Simulation summary

Within LAK on r2SCAN geometries, a Ga atom (bonded to 5 O; to 4 O without the defect; 2.34 Å from the defect) at interstitial H (charge -1; as a hydroxyl; nearest metals Ga at 2.3 Å, Ga at 2.4 Å, In at 2.5 Å, Ga at 2.6 Å and In at 2.9 Å) in amorphous In-Ga-Zn oxide (In:Ga:Zn = 1:2:1) (remark: such values missed their lab check; a learned potential made the glass; metals trap two of the electrons, and in HSE06 such forms are almost never as stable as charge +1; includes a lasting rearrangement of the glass) is found to have a ⁷¹Ga C_Q of -24.2 MHz.
Within LAK on r2SCAN geometries, a Ga atom (bonded to 4 O; 2.70 Å from the defect) at an O vacancy with one H 2.9 Å away (charge -1; as H on metal; the missing O was bonded to 3 Ga; the metals nearest to the vacant site are Ga at 1.6 Å, Ga at 1.6 Å, Ga at 2.1 Å, Ga at 3.4 Å and Ga at 3.4 Å) in amorphous Ga-Zn oxide (Ga:Zn = 5:1) (remark: such values missed their lab check; a learned potential made the glass; metals trap two of the electrons; the sign means little, as η is near 1) is found to have a ⁷¹Ga C_Q of -28.6 MHz.